Calculated properties

- VF4 (space group P2_1/c): r2SCAN+U+rVV10 average spin moment per V atom including induced moments 1 μ_B
- La3Ag4Sn2 (space group C2/m): DFT (r2SCAN) DOS at the Fermi level 0.28 per eV per atom